Crystal & Space group & Case & Method & Remark & Result \\
\hline
the reaction HCOOH* → COOH* + H* on Rh(111) precovered with 3.0 CH2CHCH2 per nm² & - & 1.01 nm² cell & RPBE//rev-vdW-DF2 & the clean surface's value is doubtful & coverage-induced shift of the transition-state energy from its clean-surface value, both relative to the gas phase 0.38 eV \\
adsorbate-free Si(100) with buckled Si-Si dimers in a p(2×2) arrangement & - & surface Si atom (bonded to 3 Si, and to N of the adsorbate; 0.2 Å below the adsorbate-free surface's top heavy atom) beside intact adsorbed SiH3(NEt2), adsorption density 0.85 nm⁻² & r2SCAN+rVV10 & at best metastable, as a reacted form is lower & shortest Si–Si bond length 2.39 Å; max. Si-Si bond distance 2.44 Å; substrate–adsorbate bond distance d(Si–N) 1.96 Å \\
substitutional N at the O site in a-InGaZnO with In:Ga:Zn = 3:1:1 & - & at the oxygen site with four indium nearest neighbours at 2.12, 2.24, 2.34 and 2.37 Å prior to defect formation & r2SCAN meta-GGA & a learned potential made the glass; not checked against measurements, and a related check on crystals missed; a single hole may be bound too weakly; one site in one model; includes a lasting rearrangement of the glass & effective electron correlation energy (U) -0.38 eV \\
HF-adsorbed AlN(10-10) (surface density 3.2 HF nm⁻², no preadsorbed species) & - & removal of one surface atom as NH3(g), 0.93 nm² surface cell & RPBE//r2SCAN+rVV10 & not checked against measurements; an upper bound & minimum removal energy over the sites sampled, any ligands coming from the surface 5.12 eV \\
an O vacancy holding one H in amorphous In-Ga-Zn oxide (In:Ga:Zn = 2:1:2) & - & mean over sites & HSE06 (relaxed in HSE06) & a learned potential made the glass; not checked against measurements & lowest barrier for a single H hop between metal atoms, charge state +1 1.74 eV \\
a-In-Ga-Zn-O (In:Ga:Zn = 2:1:1) containing an F_i defect & - & fluoride site at q = -1, F–Zn bond lengths 1.96 and 2.03 Å, Fermi level at the CBM, referenced to ½F2 & DD-PBE0 & a learned potential made the glass; not checked against measurements; one site in one model & formation energy at charge -1 -3.39 eV \\
bare Mo(110) & - & surface Mo atom (bonded to H and 10 Mo, and to O of the adsorbate; 0.1 Å above the adsorbate-free surface's top heavy atom) beside reacted MeOH (split into CH3O (on Mo) and H (on Mo)), coverage 0.89 per nm² & RPBE ΔSCF on r2SCAN+rVV10 geometries & other products may be lower & binding energy Eb of the molybdenum 3d5/2 level with respect to the Fermi energy after calibration to one experimental line 227.89 eV; Mo 3d5/2 binding energy shift relative to the substrate peak 0.00 eV \\
amorphous InGaZnO4 & - & O atom (bonded to 2 Ga and 1 Zn; 3.45 Å from the defect) at interstitial H (charge -1; as a hydroxyl; nearest metals Ga at 2.3 Å, In at 2.4 Å, Ga at 2.4 Å, Ga at 2.6 Å and In at 3.0 Å) & LAK on r2SCAN geometries & such values missed their lab check; a learned potential made the glass; metals trap two of the electrons, and in HSE06 such forms are almost never as stable as charge +1; includes a lasting rearrangement of the glass & nuclear quadrupole coupling constant C_Q of ¹⁷O 4.42 MHz \\
regular Al–O bond near the a-Al2O3/bixbyite In2O3(001) interface & - & 0.4 Å into the amorphous Al2O3 from interface 1, total charge 0, reaction: Al-O + H2O → Al-OH + H-O & HSE06 hybrid DFT & one path at one site in one model; the bonds that change differ from those named; an end point may not be fully relaxed; the path dips below its start; not checked against measurements & energy change from the isolated neutral site and gaseous H2O to the initial state 0.31 eV \\
CuAu-ordered GaAlAs2 & P-4m2 & Ru-for-Ga substitution (RuGa), chemically ordered alloy & HSE06 hybrid DFT & - & zero-phonon line for electron capture in charge state +1 1.07 eV; lattice reorganization energy λ (e⁻ capture, initial q = +1) 0.18 eV; average phonon energy for electron capture in charge state +1 27 meV; HR factor S, lower limit (e⁻ capture, charge state +1) 6.6; classical electron capture barrier for charge state +1 1.10 eV; peak emission energy Eem for electron capture at charge +1 (if radiative) 0.89 eV \\
an isolated pair of neutral F and Cr atoms & - & lowest electronic state found, head-on collision, by centre-of-mass energy & scalar-relativistic CCSD(T) & not checked against measurements; less sure, as one determinant describes the pair poorly & internuclear separation at closest approach for E = 3000 eV 0.2395 Å \\
ligand loss from W((CH3)3CN)2* to give W((CH3)3CN)* and (CH3)3CN* on W(110) & - & - & harmonic transition-state theory on RPBE//rev-vdW-DF2 & a bond is so stretched that an adsorbate may be little more than its pieces; a ligand is bound by another atom than usual; no saddle, and the path may rise further & lg(k_rev/s⁻¹) at 300 °C, site-normalised, unit coverages 1.5 \\
HfI3 & P63/mcm & r2SCAN structure & r2SCAN+SOC + Boltzmann transport with a constant mean free path & not checked against measurements; without dispersion, so weakly bound layers or chains may lie too far apart & relative resistivity change in a transverse magnetic field (orbital effect, averaged over three axes, B times mean free path of 100 T nm) 1.4 %; relative resistivity change in a transverse magnetic field (orbital effect, averaged over three axes, B times mean free path of 1000 T nm) 47 %; orbital LMR at B × MFP = 100 T nm (mean of three axes) 0.19 %; orbital LMR at B × MFP = 1000 T nm (mean of three axes) 3.6 % \\
reaction Ir(MeCp)(chd)(g) → Ir(s) + chd(g) + cyclo[C(CH2)CHCHCHCH](g) + 1/2 H2(g) & - & chd: 1,3-cyclohexadiene & ωB97M(2) with measured sublimation enthalpies & the same calculation in ωB97M-V missed its lab check & ΔHr at 298 K 1.98 eV \\
the aqueous cleavage of the Si-N bond of Si(NH2)(OH)2-N(SiH3)2 (a cluster model of silicon nitride) by HF2⁻ & - & 3 further explicit waters, etchant at 1 mol/L, associative path & B3LYP-D4/C-PCM & this method missed its lab check; probably overstates the barrier, as another protonated group would leave first; ωB97M-V's Si-N barriers are far below those from measured etch rates & rise in G at 25 °C evaluated between the same two points as the ωB97M-V barrier 54.0 kJ mol⁻¹ \\
polar orthorhombic (Pca21) Hf0.5Zr0.5O2 with Mn on 3.12% of the cation sites and compensating vacancies on 1.56% of the O sites & - & stress-free, one quasi-random Zr16Hf15MnO63 cell, uniform polarization reversal with oxygen crossing the cation planes, through Pbcm & DFT-LDA & the same calculation in r2SCAN+rVV10 missed its lab check; real films switch at far lower fields & intrinsic coercive field from max. dE/dP along the path, forward switching 15.9 MV/cm; backward-switching intrinsic Ec, from the steepest gradient of the energy–polarization path 15.9 MV/cm \\